DFT results

Within r²SCAN ΔSCF on r²SCAN+rVV10 geometries, a surface F atom (bonded to 2 Hf; 0.3 Å below the adsorbate-free surface's top heavy atom; one of 2 alike) beside intact adsorbed acetylacetone (enol) on fluorinated (-111) facet of m-HfO2 (θ_F = 18.3 nm⁻²) (0.76 nm⁻² coverage) (remark: its lab check passed, but had no case like this; the surface is metastable, as it has a lower form; a bond of the surface opens) is found to have a F 1s binding energy (referenced to the vacuum level of the adsorbate-free surface, calibrated to one measured line) of 692.09 eV. The reaction HfCl4 → HfCl3* + Cl* at a full inhibitor layer of butylphosphonic acid (bound by BuPO3H2 → PC4H10O3* + ½ H2; 5.9 per nm²), less one molecule per cell, on bare molybdenum(110) (simulation cell cross-section 1.54 nm²) was studied in r²SCAN+rVV10 (remark: not checked against measurements; the reference layer relaxed to a lower form), where its reaction energy from the separated reactants to the adsorbed products equals 1.09 eV. SrTiO3 (perovskite, 4 f.u. cell, 1 Hf in place of Ti) (biaxially strained (001) film, ε = -2%, space group P4, pseudo-cubic frame with a ≤ b) was studied in DFT-LDA (remark: not checked against measurements; for one orientation of the dopants; omits the quantum motion that keeps real SrTiO3 non-polar; includes local shifts around the defects), where its polar displacement parallel to a averaged over titanium sites equals 0.000 angstrom, its polar displacement parallel to b averaged over titanium sites equals 0.000 angstrom and its average c-axis polar displacement of titanium atoms equals 0.089 angstrom. Within HSE, N_O in amorphous Ga-Zn oxide (Ga:Zn = 5:1) (at an O site with original Ga–O bond lengths of 1.79, 1.88 and 1.91 Å) (remark: a learned potential made the glass; not checked against measurements, and a related check on crystals missed; a single hole may be bound too weakly; one site in one model) is found to have an effective electron correlation energy (U) of 0.06 eV. An In atom (with a share of the trapped electrons; neighbours O at 2.09, 2.10 and 2.17 Å; nearest metal In at 3.01 Å; 1.44 Å from the defect) at an O vacancy (charge 0; the missing O was bonded to 3 In; nearest metals In at 1.4 Å, In at 2.1 Å, In at 2.2 Å, In at 3.2 Å and In at 3.6 Å) in In-Ga-Zn oxide (amorphous, 10:1:1 metal atomic ratio) was studied in HSE06 ΔSCF on r²SCAN geometries (remark: not checked against measurements; a learned potential made the glass), where its In 3d chemical shift in binding energy, referenced to the average of all In sites in the defect-free film equals -0.28 eV. The C_F defect in α-AlF3 in R-3c, #167 was studied in r²SCAN with HSE06 band edges (remark: a charge may not be stable; an unsure finite-size correction; the host's gap may be too narrow), where its (3−/2−) CTL above the VBM equals 10.34 eV and its (3−/2−) CTL below the CBM equals 0.17 eV. Within r²SCAN+rVV10, a C atom (bonded to 3 H and N; one of 3 alike) of intact adsorbed NMe3 on clean CoSi2(111) surface with Si–Co–Si trilayer termination (0.91 nm⁻² coverage) is found to have a bond distance R(C–H) of 1.09 angstrom, a bond distance R(C–N) of 1.48 angstrom and a Δz above the uppermost heavy atom of the adsorbate-free surface of 2.6 angstrom. the reaction SiH2Cl2* → SiH2Cl* + Cl* on Co/Si-terminated CoSi(100) precovered with 8.5 Cl per nm² (cell cross-section 1.17 nm^2) was studied in r²SCAN+rVV10//rev-vdW-DF2 (remark: the same calculation in rev-vdW-DF2 missed its lab check on clean surfaces' barriers; the surface itself rearranges; the layer rearranges into a higher form than its reference, and a lower one may exist; the slab's lower magnetic state isn't used), where its reverse reaction barrier with respect to separately adsorbed products equals 0.93 eV. AlH2Cp adsorbed on Al-terminated RuAl(100) was studied in RPBE//rev-vdW-DF2 (remark: the same calculation in rev-vdW-DF2 missed its lab check), where its formation energy (against AlH2Cp(g)) equals -1.60 eV and its formation energy, ΔE_form, using solid Al, CH4 gas and H2 gas as references equals 5.56 eV. A Zn atom (bonded to 4 O; 3.80 Å from the defect) at interstitial H (charge -1; as a hydroxyl; nearest metals Zn at 2.4 Å, Zn at 2.4 Å, Zn at 2.4 Å, Ga at 2.9 Å and Zn at 2.9 Å) in amorphous Ga-Zn oxide (Ga:Zn = 1:5) was studied in HSE06 on r²SCAN geometries (remark: such values missed their lab check; a learned potential made the glass; metals trap two of the electrons, and in HSE06 such forms are almost never as stable as charge +1), where its C_Q (e²qQ/h) of ⁶⁷Zn equals 19.8 MHz. A Hf atom (bonded to 7 O at 2.04 to 2.25 Å; 3.4 Å into the amorphous HfO2 from the electrode's outer plane) in a stack of a-HfO2 between two TiN(001) contacts (5.2 extra O/nm²) was studied in r²SCAN ΔSCF (remark: atoms' shifts narrowly missed their lab check; one small model of the interface; the stack has a lower, rebuilt form; the oxide's binding energies are probably too high), where its Fermi-referenced Hf 4f binding energy of the solid minus the vacuum-referenced value for HfF4 gas equals -8.87 eV. Interstitial Ti in In4AsP3 in P-43m (an ordered alloy, with the pure elements as reservoirs) was studied in HSE (remark: a lower state may be missing; a hybrid suits this metal reservoir poorly; not checked against measurements), where its defect formation energy at mid-gap equals 0.55 eV, its equilibrium charge state for a mid-gap Fermi level equals 2 e, its charge-state +4 formation energy (E_F at the VB maximum) equals -1.06 eV, its charge-state +3 formation energy (E_F at the VB maximum) equals -1.02 eV, its charge-state +2 formation energy (E_F at the VB maximum) equals -0.60 eV and its charge-state +1 formation energy (E_F at the VB maximum) equals 0.47 eV.